First-principles data

Formula & System & Theory & Result \\
\hline
vapor-phase oxidative addition (OA) step RhCl(CO)$_2$ + H$_2$O → RhH(OH)Cl(CO)$_2$ & - & ωB97X-D3(BJ) & O–H distance in the product (broken bond) 2.69 Å; Mayer bond order of the broken O-H bond in the product 0.00; length of the new rhodium–oxygen bond in the reaction product 1.92 Å; Rh–O Mayer bond order in the product (new bond) 0.90; length of the new rhodium–hydrogen bond in the reaction product 1.50 Å; Rh–H Mayer bond order in the product (new bond) 0.93 \\
first-order saddle point along the gas-phase oxidative-addition pathway from IrCl(CO)$_3$ + H$_2$O to IrH(OH)Cl(CO)$_3$ & S = 0 pathway & ωB97X-D3(BJ) & d(O–H) of the breaking bond 1.38 Å; Mayer bond order of the breaking O–H bond 0.33; incipient Ir–O bond distance 2.14 Å; Mayer's bond order for the nascent iridium-oxygen bond 0.52; incipient Ir–H bond distance 1.66 Å; Mayer's bond order for the nascent iridium-hydrogen bond 0.59 \\